Compound  Case  Functional  Remark  Potential energy referenced to the undisturbed surface and a distant projectile [eV]
graphite (0001) substrate  one impact of a neutral 30 eV Ar atom, incident along the normal, aimed at a point 0.1 Å from the middle of the widest gap between the top atoms, on a line that passes 1.32 Å from C at the top and 1.36 Å from C at the top, slab at 0 K, at the moment of the greatest force on the projectile  DFT-r2SCAN  not checked against measurements; one trajectory, not a mean  16.63
Pt(111) without adsorbates  one impact of a neutral 6.8 eV Xe atom, θi = 45° from the normal, impact parameters b1 = 0.44 Å and b2 = 1.89 Å (both top-layer Pt), Ts = 0 K, at F_max on the projectile  RPBE on r2SCAN geometries  not checked against measurements; one trajectory, not a mean  3.71
bare Mo(110)  one impact of a neutral 5 eV F atom, incident along the normal, aimed at a point 0.1 Å from the highest Mo atom, on a line that passes 0.10 Å from Mo at the top and 1.47 Å from Mo 2.1 Å below the top, slab at 0 K, at the moment of the greatest force on the projectile  r2SCAN+rVV10 on r2SCAN geometries  not checked against measurements; one trajectory, not a mean  4.00
p(2×2)-reconstructed clean Si(100) with buckled dimers  one impact of a neutral 5 eV H atom, incident along the normal, on a line that passes 1.79 Å from Si at the top and 0.84 Å from Si 1.4 Å below the top, slab at 0 K, at the moment of the greatest force on the projectile  r2SCAN+rVV10 on r2SCAN geometries  not checked against measurements; one trajectory, not a mean  4.47